Computed values

[ωB97X-D3(BJ)] gaseous MoO2Cl(NMe2)⁻, doublet, anion of: chloro(dimethylamido)dioxomolybdenum: largest N–Mo–O bond angle = 109 degrees, ∠O–Mo–O = 116 degrees